Computed values

PET-MAD-S 1.6+D3(BJ) (machine-learned potential) predicts that neutral V_Se (next to 3 Mo) in ordered W0.25Mo0.75SSe in P-6m2 (36-atom supercell, referenced to the pure elements) has a formation energy of 2.5 eV.

DFT-PBEsol gives La substituting for Sr in Sr2CuSi2O7 in P-421m (1 in 8) a net spin moment of the cell of 3 μB and a largest spin moment on one atom of 0.531 μB.

DFT-HSE06 predicts that the (001) face of titanium manganese selenide Ti4MnSe8 in F-43m (t_film = 5.2 Å) has a largest spin moment on one atom of 4.436 μB.

DFT-r2SCAN predicts that Se_P (site 2 of 3) in lanthanum palladium gold phosphide La2Pd3AuP4 in C222 (on 1 of 12 sublattice sites) has a density of states within about 0.4 eV of the Fermi level of 0.364 states/eV per atom.

r2SCAN+rVV10 predicts that the (11-20) face of tungsten carbide W4C3 in R-3m (t_film = 4.5 Å) has a surface energy of 2.9 J/m2.

DFT-r2SCAN gives Zr_Sc in C14 Laves phase ScTc2 in P63/mmc (on 1 of 12 sublattice sites) a lattice constant a of 5.214 Å, a lattice constant c of 8.564 Å, a mean distance from the doped site to its 16 nearest neighbours of 3.092 Å and a change in volume per atom of 0.141 %.

SG4 predicts that neutral V_La (14-fold site) in ordered Mg0.75Zn0.25La in P4/mmm (supercell of 32 atoms) has a density of states within about 0.4 eV of the Fermi level of 1.091 states/eV per atom.

LDA+U gives a neutral Mn vacancy in rhodochrosite (MnCO3) in R-3c (40-atom cell) a net spin moment of the cell of 3 μB and a largest spin moment on one atom of 4.516 μB.

HISS+SOC gives the (11-20) face of vanadium tungsten tantalum carbide VWTaC3 in P3m1 (t_film = 9.2 Å) a computed band gap of 0.0 eV.

mBEEF gives Zr_Mo in α-MoB2 in P6/mmm (doped with 25% zirconium) a density of states within about 0.4 eV of the Fermi level of 0.383 states/eV per atom.

optB88-vdW gives the barium tin telluride BaSn2Te3 in P-3m1 (remark: doubtful: it includes the strain energy of another functional's geometry) a formation energy of -0.8 eV/atom.

r2SCAN+D3(BJ) predicts that the (110) face of Nb5Ru intermetallic in P4/mmm (t_film = 9.1 Å) has a density of states within about 0.2 eV of the Fermi level of 1.064 states/eV per atom.

DFT-PBEsol predicts that neutral V_Sc in ScCo2In intermetallic in P4/mmm (supercell of 32 atoms) has a density of states within about 0.4 eV of the Fermi level of 0.920 states/eV per atom.

MS-B86bl gives In2Al3GaTe5Se in Cm (remark: doubtful: it includes the strain energy of another functional's geometry) an energy of mixing from In2Ga4Te5Se and In2Al4Te5Se in the Cm structure of -7.825 meV/atom.

DFT-r2SCAN gives neutral V_Se (site 2 of 2) in rubidium chromium selenide RbCrSe2 in R3m (28-atom supercell, referenced to the pure elements) a formation energy of 3.0 eV.

DFT-r2SCAN gives W_Cd in cadmoselite (CdSe) (on 1 of 18 sublattice sites) (remark: doubtful) a net spin moment of the cell of 0.250 μB and a largest spin moment on one atom of 0.181 μB.

SG4 gives the titanium copper telluride Ti6CuTe2 in P-62m a computed band gap of 0.0 eV.

DFT-r2SCAN predicts that Cd3Se2Te in I-4m2 has a lattice constant a of 4.450 Å, a lattice constant c of 18.74 Å, a density of 5.573 g/cm³, a mean distance to the nearest neighbour of 2.697 Å and a mean distance from Te to its 4 nearest neighbours of 2.810 Å.

DFT (LDA) predicts that the (100) face of FeGaAl intermetallic in I4mm (t_film = 12.1 Å) has a magnetic moment of 0.1 μB/atom.

DFT-PBEsol predicts that Bi_Pb in B1 PbS (on 1 of 16 sublattice sites) has a reflectance at 589 nm of 50.45 %, a refractive index at 589 nm of 5.110, an extinction coefficient at 589 nm of 1.979, a refractive index at 193 nm of 0.973 and an extinction coefficient at 193 nm of 1.522.

DFT-PBEsol predicts that the (110) face of Nb5Cu intermetallic in P4/mmm (t_film = 4.7 Å) has a work function of 4.5 eV.

DFT-r2SCAN predicts that HfAuCuIn intermetallic in F-43m has a lattice constant a of 6.567 Å, a density of 12.99 g/cm³, a mean distance to the nearest neighbour of 2.844 Å and a shortest distance between two atoms of 2.844 Å.

BEEF-vdW gives AuAs2OF11 in P1 (intermediate pair) a density of states within about 0.4 eV of the Fermi level of 0.038 states/eV per atom.

DFT-PBEsol predicts that the (100) face of BaIr2In5 intermetallic in Immm (t_film = 4.3 Å) has a density of states within about 0.2 eV of the Fermi level of 0.552 states/eV per atom.

PBEsol+DMFT predicts that the (110) face of ZrMnRh2 intermetallic in Fm-3m (t_film = 6.6 Å) has a largest lasting moment of a d shell in the paramagnet of 4.063 μB and a largest instantaneous moment of a d shell of 4.144 μB.

rev-vdW-DF2 predicts that I_Te in niobium telluride Nb2Te in P4/nmm (on 1 of 8 sublattice sites) (remark: doubtful: it includes the strain energy of another functional's geometry) has a substitution energy of 0.5 eV.

DFT-HSE06 predicts that a neutral V interstitial in V2CrGaO6 in R3 (40-atom cell) has a computed gap between filled and empty levels of 0.564 eV, a net spin moment of the cell of 9 μB and a largest spin moment on one atom of 2.493 μB.

r2SCAN+SOC predicts that neutral V_Zr (17-fold site) in zirconium tin nitride Zr5Sn3N in P63/mcm (36-atom supercell, referenced to the pure elements) (remark: doubtful: it includes the strain energy of another functional's geometry) has a formation energy of 3.2 eV.

r2SCAN+D3(BJ) gives Se_S (site 1 of 4) in zirconium titanium vanadium sulfide Zr2TiVS8 in P-3m1 (on 1 of 24 sublattice sites) a net spin moment of the cell of 3.001 μB and a largest spin moment on one atom of 1.292 μB.

rVV10 predicts that Ge3Sb2SeTe5 in Cm (remark: doubtful) has a density of states within about 0.4 eV of the Fermi level of 0.277 states/eV per atom.

BLYP gives D022 TaPd3 a density of states within about 0.4 eV of the Fermi level of 0.420 states/eV per atom.

DFT (LDA) predicts that the (101) face of NiBi4 intermetallic in P4/nbm (t_film = 9.0 Å) (remark: doubtful) has a density of states within about 0.2 eV of the Fermi level of 0.496 states/eV per atom.